Formula & Case & Method & Average formation energy per adsorbate at a coverage of 0.8 nm⁻², relative to gas-phase CH₄ and H₂ [eV] & Average formation energy per adsorbate at a coverage of 2.5 nm⁻², relative to gas-phase CH₄ and H₂ [eV] & Average formation energy per adsorbate at a coverage of 5.0 nm⁻², relative to gas-phase CH₄ and H₂ [eV] & Average formation energy per adsorbate at a coverage of 5.8 nm⁻², relative to gas-phase CH₄ and H₂ [eV] & Average formation energy per adsorbate at a coverage of 6.7 nm⁻², relative to gas-phase CH₄ and H₂ [eV] & Average formation energy per adsorbate at a coverage of 7.5 nm⁻², relative to gas-phase CH₄ and H₂ [eV] \\
\hline
CHC adsorbed on Mo(111) & supercell area of 1.2 nm² & optB88-vdW//rev-vdW-DF2 & 1.42 & 1.25 & 1.33 & 1.33 & 1.61 & 1.83 \\